Computed values

- Mn2Co3Al [Cmmm]: rev-vdW-DF2 net magnetic moment μ 1.3 μB per atom